First-principles data

Calculations on InAl3P4 (P-43m) with r²SCAN yield an ωLO,max of 474 cm-1.
With r2SCAN and r2SCAN+rVV10, we obtain for ordered Mg0.5Cd0.5Te (Pmn2_1, orthorhombic) an ωLO,max of 275 cm-1.
With r2SCAN+U and HSE06, we obtain for monazite-type lanthanum chromate(V) an ωLO,max of 940 cm-1.
Calculations on InLaS3 (Pnma, orthorhombic) with r²SCAN yield an ωLO,max of 324 cm-1.